Simulation summary

According to rev-vdW-DF2 on r2SCAN+rVV10 geometries, one C atom on free-standing graphene with a six-atom hole (one ring) whose 6 rim atoms each carry one H (remark: r2SCAN+rVV10 missed the one such barrier measured; a lower site may be missing; only between two bound sites, not for getting free; leaving the opening costs more; changing places with one of the sheet's atoms may be far easier; partly strain, at r2SCAN+rVV10's lattice constant) has a sheet-crossing barrier E<sub>b</sub> referenced to the landing site of 1.85 eV.